Compound & Space group & Case & Method & Remark & Result \\
\hline
orthorhombic Ca2LaRh (110) & No. 63 & film thickness 11.2 Å & r2SCAN+SOC & - & density of states within about 0.2 eV of the Fermi level 0.761 states/eV per atom \\
K2Na3AuO4 & C2/m & neutral Na vacancy (site 1 of 2), 30-atom cell, from the pure elements & r2SCAN+D3(BJ)-ATM & - & formation energy 3.4 eV \\
trigonal AuBiIn2Sn (11-20) & No. 156 & film thickness 6.8 Å & r²SCAN & - & surface energy 0.5 J/m2 \\
monoclinic As2Cs3Cu2Rb & No. 6 & barium atom occupying a rubidium lattice site (Ba_Rb), sublattice concentration 1/4 & r²SCAN & doubtful & net spin moment of the cell 0.492 μB; largest spin moment on one atom 0.023 μB \\